Calculated properties

1. Hf4SiC2 in P21/m, Ge_C, 1/8 substitution: DFT-HSE06 DOS within ~0.4 eV of E_F 0.318 states/eV per atom
2. Sr2SbBr, (001) film, ~10 Å thick ({100} of the parent cubic lattice), outermost Sb replaced by Bi: HISS calculated band gap E_g 1.73 eV
3. LiMgRh8Zn2Ga4 in I4/mmm: DFT-PBEsol formation energy per atom -0.60 eV/atom
4. hexagonal YGaO3 in P63cm, Ba_Y (site 1 of 2), 1/6 substitution: DFT-PBEsol cell spin magnetic moment 1 μ_B, max. atomic spin moment m_s 0.205 μ_B